Within PBEsol, Mg2Ni2Si3 [C2/m] (at 8 GPa) is found to have a density of electronic states g(E) within roughly 0.2 eV on either side of the Fermi level of 0.282 states/eV per atom. CoCa2PO6 [Fm-3m] was studied in PBEsol, where its density of electronic states g(E) within roughly 0.2 eV on either side of the Fermi level equals 0.358 states/eV per atom, its near-EF spin polarization equals -98.39 %, its Voigt–Reuss–Hill shear modulus equals 99.36 GPa, its aggregate Young's modulus Y (VRH) equals 253.7 GPa, its C11 equals 297.3 GPa and its C12 equals 135.7 GPa. SrGe2P2 [R-3m] (-1.5% uniaxial strain parallel to [0001]) was studied in r²SCAN+rVV10, where its density of electronic states g(E) within roughly 0.2 eV on either side of the Fermi level equals 0.043 states/eV per atom, its E_strained − E_unstrained equals 1.302 meV/atom and its uniaxial stress σ (positive in tension) equals -1.173 GPa. Cu6AgCo [P2/m] was studied in r2SCAN, where its density of electronic states g(E) within roughly 0.2 eV on either side of the Fermi level equals 0.357 states/eV per atom, its near-EF spin polarization equals -19.20 % and its maximum local spin moment equals 1.879 μB. Al4NiPtAgRu [Pmmm] was studied in r2SCAN, where its density of electronic states g(E) within roughly 0.2 eV on either side of the Fermi level equals 0.274 states/eV per atom. In4NPBi2 [P3m1] was studied in r2SCAN (remark: doubtful: this method may have relaxed the cell to another structure than the given one), where its density of electronic states g(E) within roughly 0.2 eV on either side of the Fermi level equals 0.243 states/eV per atom. Within PBEsol, GaV2B [P63/mmc] is found to have a density of electronic states g(E) within roughly 0.2 eV on either side of the Fermi level of 0.353 states/eV per atom, a Voigt–Reuss–Hill shear modulus of 109.8 GPa, an aggregate Young's modulus Y (VRH) of 271.3 GPa, a C11 of 289.5 GPa, a C12 of 108.7 GPa and a C13 of 111.7 GPa. Within PBEsol, Zn2CoSc3 [P4/mmm] (remark: doubtful) is found to have a density of electronic states g(E) within roughly 0.2 eV on either side of the Fermi level of 0.721 states/eV per atom and a maximum local spin moment of 0.634 μB.